Crystal, System, Functional, d(Ga–Sb) at the TS (bond formed) [angstrom], d(Si–Cl) at the TS (bond formed) [angstrom], d(Sb–Si) at the TS (bond cleaved) [angstrom], d(Ga–Cl) at the TS (bond cleaved) [angstrom], Lower bound on the TS imaginary frequency [cm⁻¹]
α-cristobalite SiO₂(101) with 4.9 single Si-OH groups per nm², "reaction O-GaCl2* + Sb(SiMe3)3 → O-GaCl(Sb(SiMe3)2)* + SiMe3Cl (ligand swap with a co-reactant; following O-H* + GaCl3 → O-GaCl2* + HCl; the grafted Ga is bonded to one O and one OH of the surface), 1.63 nm² supercell", r2SCAN+rVV10, 2.55, 2.56, 3.19, 2.33, 112